Task: estimate the r2SCAN meta-GGA result for Cs4PbNp3O12 (space group Im-3m).
Answer: modulus of the Np atomic spin moment with SO coupling 0.89 μB

Task: estimate the r2SCAN meta-GGA result for V$_4$Cr$_2$Mn$_3$ (space group P-3m1, #164).
Answer: V 3d electron count per atom (filled states) 3.9, V 3d-band center vs. E$_F$ (occupied states) -1.76 eV, Cr 3d electron count per atom (filled states) 5.2, Cr 3d-band center vs. E$_F$ (occupied states) -1.90 eV, Mn 3d electron count per atom (filled states) 5.7 and Mn 3d-band center vs. E$_F$ (occupied states) -2.61 eV

Task: estimate the r2SCAN meta-GGA result for KSrHgBi (space group F-43m, #216).
Answer: E$_g$ (r2SCAN, no SOC) 1.06 eV

Task: estimate the r2SCAN meta-GGA result for NaAg2US4 (space group I-4m2).
Answer: modulus of the U atomic spin moment with SO coupling 1.20 μB

Task: estimate the r2SCAN meta-GGA result for La$_5$In (space group Cmmm, #65).
Answer: intraband plasma frequency 3.30 eV, root mean square (RMS) electron velocity on the Fermi surface 3.58 ×10⁵ m/s, product of electrical resistivity ρ and carrier mean free path λ 17.2 ×10⁻¹⁶ Ω m², lowest free-carrier plasma energy 3.15 eV, maximum plasma energy ħω_p 3.47 eV and electrical resistivity times electron mean free path (ρ·λ) for transport along the best axis 15.3 ×10⁻¹⁶ Ω m²

Q: What does r2SCAN+rVV10 give for CoRhTe$_4$ (space group P2/m, #10)?
A: The lightness in the CIE L*a*b* color space is 79, the CIE 1976 a* coordinate is -2, the CIELAB b* (+ yellow, − blue) is 0.00 and the CIE 1976 a,b chroma is 2.

Q: What does r2SCAN meta-GGA give for NaUO$_2$(AsO$_4$) (space group P-1, #2)?
A: The density of states effective mass for electrons is 36 m0, the effective density of states in the conduction band at 300 K is 5.4e+21 cm⁻³, the gap to the next-higher conduction band is 0.15 eV, the m$_h$* is 6.9 m0, the density-of-states mass m$_d$* for holes is 7.0 m0 and the valence-band effective DOS at 300 K is 4.6e+20 cm⁻³.

Task: estimate the r2SCAN shifted to the HSE06 gap result for Rb$_2$CuBrF$_6$ (space group I4/mmm, #139).
Answer: RI at 589 nm (polarization ⊥ c) 4.65 and refractive index along the c axis at 589 nm 1.80